Calculated properties

HSE06 on r²SCAN geometries run on In-Ga-O in the amorphous phase (In:Ga at. ratio 1:2), O atom (bonded to 2 In and 1 Ga; 2.77 Å from the defect) at an O vacancy (charge 0; the missing O was bonded to 2 Ga; nearest metals Ga at 1.6 Å, Ga at 1.7 Å, Ga at 2.6 Å, In at 3.3 Å and In at 3.5 Å) (remark: such values missed their lab check; a learned potential made the glass) finished: ¹⁷O quadrupolar coupling constant C_Q = 5.37 MHz
LAK on r²SCAN geometries run on amorphous In-Ga oxide (In:Ga = 2:1), O atom (bonded to 3 In and 1 Ga; 3.24 Å from the defect) at an O vacancy (charge +2; the missing O was bonded to 2 In and 1 Ga; nearest metals Ga at 2.0 Å, In at 2.3 Å, In at 2.5 Å, Ga at 2.7 Å and In at 3.0 Å) (remark: such values missed their lab check; a learned potential made the glass) finished: ¹⁷O quadrupolar coupling constant C_Q = 1.50 MHz
HSE06 on r²SCAN geometries run on amorphous Ga-Zn oxide (Ga:Zn = 1:1), O atom (bonded to 2 Ga and 1 Zn at 1.83 to 1.98 Å) (the higher in coupling of 2 such), defect-free, quenched sample 6 (remark: such values missed their lab check; a learned potential made the glass) finished: ¹⁷O quadrupolar coupling constant C_Q = 5.01 MHz
HSE06 on r²SCAN geometries run on In-Zn-O in the amorphous phase (In:Zn at. ratio 1:2), O atom (bonded to 2 In and 2 Zn; 3.14 Å from the defect) at an O vacancy holding one H (charge -1; as H on metal; the missing O was bonded to 1 In and 3 Zn; nearest metals Zn at 1.9 Å, Zn at 2.1 Å, In at 2.3 Å, Zn at 2.4 Å and Zn at 2.8 Å) (remark: such values missed their lab check; a learned potential made the glass; it may ionize in a larger cell; metals trap two of the electrons, and in HSE06 such forms are almost never as stable as charge +1) finished: ¹⁷O quadrupolar coupling constant C_Q = 2.64 MHz